Simulation summary

* O-covered Co(0001) prepared by dosing 3 L of O2 at 350 K: r2SCAN (VASP) adsorption energy of the last O atoms -2.75 eV, mean O adsorption energy -2.78 eV
* Sb diffusing along the O-Si(IV)-O linkage in vitreous SiO2 (model A, around site 53, Si-O-Si bridging angles 132° and 145°): r2SCAN (VASP, on a learned potential's structure, repeats: 2x1x1, spin orbit: False) formation energy relative to the atom in crystalline Si 1.82 eV
* Mo Σ13(510) CSL boundary: LDA (SIESTA, unrelaxed, basis: double-ζ polarised, grid ry: 400, mesh ang: 28, reach ang: 12, transmission mesh ang: 130) specific resistance 0.543 fΩ m²
* arsenic hop along the Si(I)–Si(II)–O pathway (entry 38, Si–Si bond 2.36 Å, Si–O–Si angle 139°) at the interface between (110) silicon and SiO2 (model C, strained by -1.2%): PET-MAD (a learned potential, repeats: 2x2x1) energy change in the hop 0.600 eV
* O/Pd/Pd/Pt(111) at +2.2% strain: RPA (GPAW, free layers: 2, k points: 12, layers: 4) O adsorption energy from 1/2 to 1 ML 0.22 eV
* O* on +2%-strained Ni_ML/Cu/Ni(111): RPA (VASP, free layers: 2, k points: 12, layers: 4) O adsorption energy at 1/4 ML -2.68 eV
* a Σ3(112) grain boundary in W with Si for its tight atom: r2SCAN meta-GGA segregation energy per defect -0.39 eV, boundary energy 0.33 J/m², excess volume 1.15 Å, specific resistance 2.044 fΩ m²
* Ru bicrystal boundary on (10-14): LDA (CP2K, unrelaxed, basis: double-ζ polarised, mesh ang: 28, transmission mesh ang: 130) specific resistance 0.596 fΩ m²
* a Σ11(113) grain boundary in Cu with S in hole 1: r2SCAN meta-GGA excess volume 1.67 Å, specific resistance 1.134 fΩ m²
* substitutional Sb on Si site 2 (2 Ti and 2 Si neighbors) in layer 1 of the a-Ti0.50Si0.50/Si interface (sample 10): HSE06 + spin-orbit coupling segregation energy from the bulk -1.40 eV, shift of the electron barrier -0.110 eV
* the insertion of Al(OH) into HOH2Si-SH: MP2 (PySCF, basis: jun-cc-pV(Q+d)Z) binding energy of the complex 28.98 kJ/mol
* Si hopping along CH2(for O)-Si⁴⁺-O at a Si(001)/SiO2 interface, model B (around 19: Si-O-Si 145° and 144°): HSE06 (VASP, on relaxed structures, arrangements: 3, cutoff ev: 600, fock grid: Normal, force limit: 0.015) energy change in the hop 1.94 eV
* O adsorbed on monolayer Mo on W(110) after exposure to 3 L of O2 at 300 K: the mean of r2SCAN and BEEF-vdW adsorption energy of the last O atoms -4.02 eV, mean O adsorption energy -4.15 eV
* B for Si in plane 1 (site 3, with 2 Ni and 3 Si as neighbours) at a contact of amorphous Ni0.50Si0.50 on Si, sample 4: a tunnelling model on HSE06 + spin-orbit coupling log10 of the contact resistivity in Ω cm² -9.25
* Sb for Ge in plane 4 (site 3, with 1 Ge and 3 Si as neighbours) at a contact of amorphous Ti0.50(Si,Ge)0.50 on Si0.5Ge0.5, sample 6: HSE06 (VASP, unrelaxed, spin: True, spin orbit: False) segregation energy from the bulk -0.62 eV, shift of the electron barrier -0.809 eV
* O adsorbed on monolayer Pt on Rh/Ir(111): the mean of r2SCAN and BEEF-vdW O adsorption energy at 1/4 ML -0.61 eV, upright O vibration at 1/4 ML 455 cm⁻¹, energy of swapping the top two layers under oxygen -0.23 eV/atom
* O2 on the Pd(111) surface with 1/4 monolayer of preadsorbed oxygen: BEEF-vdW (Quantum ESPRESSO, free layers: 2, k points: 12, layers: 4) O2 dissociation barrier 0.87 eV, O2 dissociative adsorption energy -0.62 eV, work function before O2 arrives 6.06 eV
* oxygen on Os(0001), after 30 L of O2 at 200 K: BEEF-vdW (VASP) adsorption energy of the last O atoms -1.43 eV, mean O adsorption energy -1.97 eV
* O-covered Nb(110) prepared by dosing 1000 L of O2 at 250 K: r2SCAN (VASP) adsorption energy of the last O atoms -3.73 eV, mean O adsorption energy -4.50 eV
* (10-13) grain boundary in ruthenium where C atoms occupy voids 1 and 3 and O occupies void 2: r2SCAN (VASP, on a learned potential's structure, cutoff ev: 450, mesh ang: 32, semicore: True) segregation energy per defect -0.79 eV, boundary energy -0.88 J/m²
* O adsorbed on monolayer Pd on Ru(0001) after exposure to 30 L of O2 at 200 K: kinetic Monte Carlo on BEEF-vdW (VASP) oxygen coverage 0.00 ML
* insertion of SiF(OH) into the H3Si–OH bond: MP2 (PySCF, basis: jun-cc-pV(Q+d)Z) insertion barrier 29.43 kJ/mol
* O* on +1%-strained Ru_ML/Os/Ru(0001): the mean of r2SCAN and BEEF-vdW O adsorption energy at 1/4 ML -2.84 eV, O adsorption energy from 1/4 to 1/2 ML -2.24 eV, energy of swapping the top two layers under oxygen 0.18 eV/atom
* H diffusing along the Si²⁺-O-Si²⁺ bridge (site 14, bond angle 142°) in model A of the Si(001)/SiO2 interface strained by +1.0%: PET-MAD (a learned potential) formation energy relative to the atom in crystalline Si -0.4 eV